* slab model of the monoclinic Hf0.5Zr0.5O2 (010) surface (P21/c, free-standing, 6 cation layers), Hf and Zr on alternating planes, each surface covered with 2 NH3 per 27 Å² cell: HSE06 on r²SCAN+rVV10 geometries (remark: this method missed its lab check; sensitive to the arrangement of H; the k-mesh can miss a band edge) ionization energy (IE) from the bulk VBM to the higher of the two faces' vacuum levels 5.46 eV, ionisation energy I from bulk Ev at the face with lower E_vac 5.38 eV